manganese bismuth oxide (MnBi₂O₆) (P3̄1m) / PET-OMat-S (machine-learned potential) (remark: not the ground state) / c44: 38.50 GPa / ν (Hill average): 0.297 / polycrystalline longitudinal sound velocity: 4.407 km/s / polycrystalline transverse sound velocity: 2.366 km/s / Debye temperature ΘD from the average sound velocity: 326.5 K
barium calcium oxide (Ba₄CaO₅) (I4/m) / rigid-ion Morse (force field) / c44: 19.68 GPa / ν (Hill average): 0.278 / polycrystalline longitudinal sound velocity: 4.299 km/s / polycrystalline transverse sound velocity: 2.383 km/s / Debye temperature ΘD from the average sound velocity: 294.8 K
HfFeCoIn intermetallic (F4̄3m) / GGA-PBEsol / c44: 111.0 GPa / ν (Hill average): 0.267 / polycrystalline longitudinal sound velocity: 5.228 km/s / polycrystalline transverse sound velocity: 2.946 km/s / Debye temperature ΘD from the average sound velocity: 399.9 K
RhIn₂ intermetallic (Fm3̄m) / r²SCAN / c44: 31.66 GPa / ν (Hill average): 0.365 / polycrystalline longitudinal sound velocity: 4.125 km/s / polycrystalline transverse sound velocity: 1.902 km/s / Debye temperature ΘD from the average sound velocity: 231.0 K
Na₂AgAsS₄ (I4̄) / PET-MAD-S 1.6 (machine-learned potential) / c44: 11.62 GPa / ν (Hill average): 0.349 / polycrystalline longitudinal sound velocity: 3.806 km/s / polycrystalline transverse sound velocity: 1.831 km/s / Debye temperature ΘD from the average sound velocity: 215.0 K
potassium lithium gold arsenide (KLiAuAs) (R3m) / MACE-MPA-0 (machine-learned potential) / c44: 3.54 GPa / ν (Hill average): 0.316
VCo₃ intermetallic (I4/mmm) / MACE-MPA-0 (machine-learned potential) / c44: 135.3 GPa / ν (Hill average): 0.294 / polycrystalline longitudinal sound velocity: 6.513 km/s / polycrystalline transverse sound velocity: 3.520 km/s / Debye temperature ΘD from the average sound velocity: 524.9 K
CrNi₅Cu₂ intermetallic (I4/mmm) / MACE-MPA-0 (machine-learned potential) / c44: 122.8 GPa / ν (Hill average): 0.284 / polycrystalline longitudinal sound velocity: 5.874 km/s / polycrystalline transverse sound velocity: 3.228 km/s / Debye temperature ΘD from the average sound velocity: 477.4 K
Sc4RuCo3 (P4/mmm) / SevenNet-l3i5 (machine-learned potential) / c44: 20.15 GPa / ν (Hill average): 0.389 / polycrystalline longitudinal sound velocity: 5.256 km/s / polycrystalline transverse sound velocity: 2.238 km/s / Debye temperature ΘD from the average sound velocity: 301.7 K
magnesium platinum gallium germanide (Mg₃PtGa₃Ge₂) (P6̄2m) / PET-MAD-S 1.6 (machine-learned potential) / c44: 20.43 GPa / ν (Hill average): 0.357 / polycrystalline longitudinal sound velocity: 3.961 km/s / polycrystalline transverse sound velocity: 1.869 km/s / Debye temperature ΘD from the average sound velocity: 240.1 K
lanthanum manganese phosphide (LaMnP₂) (R3̄m) / PET-OMat-S (machine-learned potential) / c44: 59.36 GPa / ν (Hill average): 0.344 / polycrystalline longitudinal sound velocity: 5.600 km/s / polycrystalline transverse sound velocity: 2.732 km/s / Debye temperature ΘD from the average sound velocity: 344.8 K
Fe₄Al₃ intermetallic (I4/mmm) / EAM (force field) (remark: doubtful: it relaxed to a cell whose proportions differ from the given one's by over 8%) / c44: 58.78 GPa / ν (Hill average): 0.318 / polycrystalline longitudinal sound velocity: 5.366 km/s / polycrystalline transverse sound velocity: 2.770 km/s / Debye temperature ΘD from the average sound velocity: 389.9 K